When the (110) surface of MgSnN2 in I-42d (6.8 Å film) is calculated with MS1, the electron affinity (EA) is 4.09 eV.
When the (001) surface of La2WN4 in Fddd (16.4 Å film) is calculated with HSE06, the electron affinity (EA) is 3.43 eV.
We ran HSE06 on the (10-11) surface of CoAs2O6 in P-31m (6.1 Å film) (remark: not the ground state) and found that its electron affinity (EA) is 4.65 eV.
We ran sX-LDA on the (001) surface plane of Br2 Cs1 In1 in C2/c (thickness t = 10.0 Å) and found that its electron affinity (EA) is 2.21 eV.
When the (110) surface of AlBiS2 in P2/c (9.6 Å film) is calculated with HSE06, the electron affinity (EA) is 4.56 eV.
We ran r²SCAN on the (100) surface plane of Ba1 O3 Pd1 in C2/m (thickness t = 4.9 Å) and found that its electron affinity (EA) is 2.21 eV.
When an ultrathin sheet of ordered HfPtS₁.₅Se₂.₅ in Cm (1 layer thick) is calculated with MGGAC (remark: doubtful), the electron affinity (EA) is 5.06 eV.
We ran vdW-DF on the (001) surface of CaLaCuTe3 in P21/m (9.6 Å film) and found that its electron affinity (EA) is 3.63 eV.
When the (11-20) surface of Cd5SSe3Te in R3m (6.5 Å film) is calculated with r²SCAN, the electron affinity (EA) is 3.93 eV.
When the (100) surface of Sr4BiTe2Br in I4/mmm (16.4 Å film) is calculated with r²SCAN, the electron affinity (EA) is 2.33 eV.
When the (0001) surface plane of Mg1 Ni1 O3 in R3̄ (thickness t = 13.5 Å) is calculated with rVV10, the electron affinity (EA) is 5.70 eV.
When the (10-10) surface of Li3YAs2 in P-3m1 (10.9 Å film) is calculated with HSEsol, the electron affinity (EA) is 3.53 eV.